crystal & space group & theory & calculated QP gap Eg (G₀W₀, no e–h interaction) [eV] \\
\hline
Li2WO4-IV & C2/c & G₀W₀@r2SCAN, before the exciton & 5.94 \\